Within HSE06-D3(BJ), the band of the Si-O stretch of OH bonded to Hf and Si (one mode per cell) at the reacting site before the step O-HfCl3* + H2Se → O-HfCl2(SeH)* + HCl (earlier: HfCl4 binds at O-H and loses Cl as HCl) on α-cristobalite SiO2(101) with 4.9 single silanols per nm² (1.6 nm² cell) (remark: not checked against measurements; less sure, as it couples to atoms that were held) is found to have an infrared intensity (per cell, field normal to the surface) of 50 km/mol.